Calculated properties

compound; space group; theory; remark; formation enthalpy [eV atom⁻¹]
cubic La2SbSe; Fd-3m; r2SCAN; -; -1.91
trigonal Co4Pt3Ni3; P3m1; HSE06; doubtful: the cell isn't fully relaxed; -0.19